Calculated properties

| crystal | symmetry | system | functional | result | expt. |
|---|---|---|---|---|---|
| rhombohedral graphite (C) | #166 | (0001) plane strained biaxially by -0.8% | rev-vdW-DF2 | lowest optical phonon frequency at Γ (imaginary shown as negative) 850.8 cm-1 | - |
| orthorhombic ScAgZrS4 (scandium silver zirconium sulfide) | #74 | - | DFT (PBEsol) | K0 80 GPa | - |
| trigonal CsScCdF6 (cesium scandium cadmium fluoride) | #149 | - | r²SCAN+SOC | mean atomic volume 20.4 Å3/atom | - |
| cubic intermetallic WNb | #227 | - | HSE06 hybrid DFT | calculated band-gap energy 0.00 eV | - |
| Y4LaAl5 | P4/mmm | on the lattice of Y4ScAl5 | r2SCAN meta-GGA | D(E) averaged from about 0.2 eV below to about 0.2 eV above EF 0.307 states/eV per atom | - |
| ZnTe (zinc telluride) | - | - | DD-RSH-CAM | calculated minimum direct band gap 2.413 eV | band gap 2.2 eV (sphalerite) |
| rhombohedral Zn2AlBiO6 (zinc aluminum bismuth oxide) | #146 | - | MVS | calculated band-gap energy 1.86 eV | - |
| cubic BaLa2Se4 (barium lanthanum selenide) | #227 | - | DFT (PBEsol) | static dielectric constant ε0 13.3 | - |